With DFT-r2SCAN, we obtain for FeZn2Ga (I4/mmm) a reflectance at a wavelength of 450 nm of 64 %, a reflectance at a wavelength of 550 nm of 59 %, a reflectance at a wavelength of 633 nm of 55 % and a reflectance at a wavelength of 650 nm of 55 %.
Calculations on PdAu<sub>4</sub>Zn<sub>5</sub> (No. 123) with DFT-r2SCAN yield a reflectance at a wavelength of 450 nm of 59 %, a reflectance at a wavelength of 550 nm of 64 %, a reflectance at a wavelength of 633 nm of 83 % and a reflectance at a wavelength of 650 nm of 86 %.
With DFT-r2SCAN, we obtain for Y<sub>2</sub>PtGa<sub>3</sub> (No. 69) a reflectance at a wavelength of 450 nm of 41 %, a reflectance at a wavelength of 550 nm of 49 %, a reflectance at a wavelength of 633 nm of 53 % and a reflectance at a wavelength of 650 nm of 53 %.
With DFT-r2SCAN, we obtain for Sr4Au3Zn (Pmm2) a reflectance at a wavelength of 450 nm of 40 %, a reflectance at a wavelength of 550 nm of 56 %, a reflectance at a wavelength of 633 nm of 66 % and a reflectance at a wavelength of 650 nm of 68 %.
With DFT-r2SCAN, we obtain for Hf<sub>4</sub>GaC<sub>3</sub> (No. 194) a reflectance at a wavelength of 450 nm of 44 %, a reflectance at a wavelength of 550 nm of 50 %, a reflectance at a wavelength of 633 nm of 54 % and a reflectance at a wavelength of 650 nm of 53 %.
With DFT-r2SCAN, we obtain for ScPtCu (Cmcm) a reflectance at a wavelength of 450 nm of 50 %, a reflectance at a wavelength of 550 nm of 50 %, a reflectance at a wavelength of 633 nm of 53 % and a reflectance at a wavelength of 650 nm of 56 %.
With DFT-r2SCAN, we obtain for MoRh<sub>6</sub>Zn<sub>5</sub> (No. 65) a reflectance at a wavelength of 450 nm of 60 %, a reflectance at a wavelength of 550 nm of 59 %, a reflectance at a wavelength of 633 nm of 59 % and a reflectance at a wavelength of 650 nm of 59 %.
With DFT-r2SCAN, we obtain for BaSrCuGe<sub>3</sub> (No. 69) a reflectance at a wavelength of 450 nm of 40 %, a reflectance at a wavelength of 550 nm of 44 %, a reflectance at a wavelength of 633 nm of 43 % and a reflectance at a wavelength of 650 nm of 43 %.
With DFT-r2SCAN, we obtain for Ni<sub>21</sub>SnB<sub>20</sub> (No. 221) a reflectance at a wavelength of 450 nm of 44 %, a reflectance at a wavelength of 550 nm of 45 %, a reflectance at a wavelength of 633 nm of 55 % and a reflectance at a wavelength of 650 nm of 57 %.
With r²SCAN+rVV10, we obtain for CuInTe2 (R3m) a reflectance at a wavelength of 450 nm of 35 %, a reflectance at a wavelength of 550 nm of 32 %, a reflectance at a wavelength of 633 nm of 31 % and a reflectance at a wavelength of 650 nm of 31 %.
With DFT-r2SCAN, we obtain for TiTa2W (Fm-3m) a reflectance at a wavelength of 450 nm of 45 %, a reflectance at a wavelength of 550 nm of 42 %, a reflectance at a wavelength of 633 nm of 47 % and a reflectance at a wavelength of 650 nm of 49 %.
Calculations on CuTi<sub>3</sub>S<sub>6</sub> (No. 148) with DFT-r2SCAN yield a reflectance at a wavelength of 450 nm of 30 %, a reflectance at a wavelength of 550 nm of 35 %, a reflectance at a wavelength of 633 nm of 35 % and a reflectance at a wavelength of 650 nm of 34 %.
Calculations on Sc4AsSeS2 (P2/m) with DFT-r2SCAN yield a reflectance at a wavelength of 450 nm of 23 %, a reflectance at a wavelength of 550 nm of 20 %, a reflectance at a wavelength of 633 nm of 27 % and a reflectance at a wavelength of 650 nm of 30 %.
With DFT-r2SCAN, we obtain for C15 Laves phase TaV<sub>2</sub> a reflectance at a wavelength of 450 nm of 64 %, a reflectance at a wavelength of 550 nm of 64 %, a reflectance at a wavelength of 633 nm of 64 % and a reflectance at a wavelength of 650 nm of 63 %.
With DFT-r2SCAN, we obtain for Er<sub>2</sub>Mn<sub>3</sub>Si<sub>5</sub> (No. 128) a reflectance at a wavelength of 450 nm of 47 %, a reflectance at a wavelength of 550 nm of 49 %, a reflectance at a wavelength of 633 nm of 49 % and a reflectance at a wavelength of 650 nm of 49 %.
With DFT-r2SCAN, we obtain for EuAcPd4 (F-43m) a reflectance at a wavelength of 450 nm of 47 %, a reflectance at a wavelength of 550 nm of 56 %, a reflectance at a wavelength of 633 nm of 58 % and a reflectance at a wavelength of 650 nm of 57 %.
With DFT-r2SCAN, we obtain for Sc<sub>3</sub>Rh<sub>4</sub>As<sub>4</sub> (No. 71) a reflectance at a wavelength of 450 nm of 50 %, a reflectance at a wavelength of 550 nm of 48 %, a reflectance at a wavelength of 633 nm of 50 % and a reflectance at a wavelength of 650 nm of 50 %.
Calculations on Hf5Zr2Co2Pd (P4/mbm) with DFT-r2SCAN yield a reflectance at a wavelength of 450 nm of 52 %, a reflectance at a wavelength of 550 nm of 53 %, a reflectance at a wavelength of 633 nm of 52 % and a reflectance at a wavelength of 650 nm of 52 %.
Calculations on Zr<sub>4</sub>PtN<sub>2</sub> (No. 63) with DFT-r2SCAN yield a reflectance at a wavelength of 450 nm of 43 %, a reflectance at a wavelength of 550 nm of 51 %, a reflectance at a wavelength of 633 nm of 53 % and a reflectance at a wavelength of 650 nm of 54 %.
With DFT-r2SCAN, we obtain for HfAu8Zn2 (C2/m) a reflectance at a wavelength of 450 nm of 59 %, a reflectance at a wavelength of 550 nm of 64 %, a reflectance at a wavelength of 633 nm of 67 % and a reflectance at a wavelength of 650 nm of 67 %.
With DFT-r2SCAN, we obtain for YGa (No. 221) a reflectance at a wavelength of 450 nm of 65 %, a reflectance at a wavelength of 550 nm of 61 %, a reflectance at a wavelength of 633 nm of 62 % and a reflectance at a wavelength of 650 nm of 62 %.
Calculations on C14 Laves phase TiFe<sub>2</sub> (No. 194) with DFT-r2SCAN yield a reflectance at a wavelength of 450 nm of 51 %, a reflectance at a wavelength of 550 nm of 62 %, a reflectance at a wavelength of 633 nm of 63 % and a reflectance at a wavelength of 650 nm of 63 %.
With DFT-r2SCAN, we obtain for NbRhIr<sub>4</sub> (No. 65) a reflectance at a wavelength of 450 nm of 65 %, a reflectance at a wavelength of 550 nm of 66 %, a reflectance at a wavelength of 633 nm of 68 % and a reflectance at a wavelength of 650 nm of 68 %.
With DFT-r2SCAN, we obtain for Li<sub>3</sub>Sc<sub>3</sub>SnGe<sub>2</sub> (No. 189) a reflectance at a wavelength of 450 nm of 52 %, a reflectance at a wavelength of 550 nm of 52 %, a reflectance at a wavelength of 633 nm of 51 % and a reflectance at a wavelength of 650 nm of 52 %.